Computed values

When Lu$_{3}$Ru$_{2}$Ge$_{3}$ (Cmcm) is calculated with r²SCAN, the formation energy from the elements is -0.8 eV/atom.
We ran PET-MAD-S 1.6 (machine-learned potential) on YLu$_{3}$Si$_{4}$ (Cm) and found that its formation energy from the elements is -0.9 eV/atom.
We ran WC on Mg$_{3}$HfPd$_{4}$ (P4/mmm) (remark: doubtful: it includes the strain energy of another functional's geometry) and found that its formation energy from the elements is -0.7 eV/atom.
We ran r2SCAN+rVV10 on NiSe (P$\bar{3}$m1) and found that its formation energy from the elements is -0.3 eV/atom. In the lab, NiSe (phase not stated) shows a formation enthalpy of -14.1 kcal/mol (298 K).
When La3YBi2Sb2 (Cmmm) is calculated with LAK (remark: doubtful: it includes the strain energy of another functional's geometry), the formation energy from the elements is -1.2 eV/atom.
When orthorhombic Ba$_{2}$SiO$_{4}$ is calculated with r²SCAN, the formation energy from the elements is -3.3 eV/atom. When it is measured, the formation enthalpy is -2287.8 kJ/mol (298 K).
When NbRh$_{5}$In$_{4}$ (P4/mmm) is calculated with r²SCAN, the formation energy from the elements is -0.5 eV/atom.
We ran HSE on Ta$_{4}$V$_{4}$Pd (Cm) and found that its formation energy from the elements is -0.1 eV/atom.
When Sr$_{4}$Mg$_{2}$Bi$_{3}$P (Cm) is calculated with LDA (remark: doubtful: it includes the strain energy of another functional's geometry), the formation energy from the elements is -0.9 eV/atom.
When Sc4Ni4GaSi3 (P2/m) is calculated with GGA-PBEsol, the formation energy from the elements is -0.8 eV/atom.
We ran GGA-PBEsol on SiC3N4 (Pm) and found that its formation energy from the elements is 0.1 eV/atom.
We ran WC on CoRhNi4Si6 (I4/mmm) (remark: doubtful: it includes the strain energy of another functional's geometry) and found that its formation energy from the elements is -0.4 eV/atom.
When Y$_{4}$Cu$_{4}$O$_{4}$Se$_{3}$S (I4mm) is calculated with GGA-PBEsol, the formation energy from the elements is -2.0 eV/atom.
We ran GGA-PBEsol on Ca$_{2}$LaInSe$_{3}$S (Pm) and found that its formation energy from the elements is -1.6 eV/atom.
When MgZn$_{5}$GeO$_{8}$ (Immm) is calculated with r²SCAN, the formation energy from the elements is -1.8 eV/atom.
We ran HSE on Ca$_{2}$Pd$_{3}$ (P4/mbm) (remark: doubtful: it includes the strain energy of another functional's geometry) and found that its formation energy from the elements is -0.7 eV/atom.
When YPdGe$_{2}$ (P2$_{1}$/m) is calculated with HSE (remark: doubtful: it includes the strain energy of another functional's geometry), the formation energy from the elements is -0.8 eV/atom.
When FePt$_{3}$Au$_{2}$ (C2/m) is calculated with r²SCAN, the formation energy from the elements is -0.1 eV/atom.
When PdPS (P2$_{1}$3) is calculated with PET-OMat-S (machine-learned potential), the formation energy from the elements is -0.4 eV/atom.
We ran r²SCAN on Cs$_{6}$Ag$_{3}$AuI$_{2}$ (C2) and found that its formation energy from the elements is -0.6 eV/atom.
We ran HSE on Cs$_{5}$CuBi$_{2}$ (R$\bar{3}$m) and found that its formation energy from the elements is -0.4 eV/atom.
When B$_{3}$AlNAs$_{3}$ (Amm2) is calculated with vdW-DF3-opt2 (remark: doubtful: it includes the strain energy of another functional's geometry), the formation energy from the elements is -0.2 eV/atom.
When TaMo$_{3}$Ru$_{10}$Co$_{2}$ (I4/mmm) is calculated with SevenNet-0 (machine-learned potential), the formation energy from the elements is -0.1 eV/atom.
When HfTaIr$_{6}$ (Fm$\bar{3}$m) is calculated with PET-MAD-S 1.6 (machine-learned potential), the formation energy from the elements is -0.8 eV/atom.
When an atomically thin sheet of Co$_{3}$NiO$_{8}$ (R$\bar{3}$m) (1 monolayer) is calculated with r2SCAN+rVV10, the formation energy from the elements is -1.0 eV/atom.
When Ra$_{2}$Na$_{3}$AgSi$_{2}$S$_{8}$ (P2) is calculated with PET-MAD-S 1.6 (machine-learned potential), the formation energy from the elements is -1.4 eV/atom.
We ran optB88-vdW on FeCo2Ni (R3m) (remark: doubtful: it includes the strain energy of another functional's geometry) and found that its formation energy from the elements is 0.0 eV/atom.
We ran LDA on Ti2PdSi2 (P4/mbm) and found that its formation energy from the elements is -0.9 eV/atom.
When Br2ICl (C2/m) is calculated with PBEsol+D3(BJ) (remark: doubtful: it includes the strain energy of another functional's geometry), the formation energy from the elements is -0.5 eV/atom.
We ran LDA on Mo2Se3S (P-1) (remark: doubtful: it includes the strain energy of another functional's geometry) and found that its formation energy from the elements is -0.7 eV/atom.
When SrIr4Ga2Ge4 (I-42m) is calculated with r²SCAN, the formation energy from the elements is -0.6 eV/atom.
We ran HSE on Y3Sc2 (R-3m) (remark: doubtful: it includes the strain energy of another functional's geometry) and found that its formation energy from the elements is 0.1 eV/atom.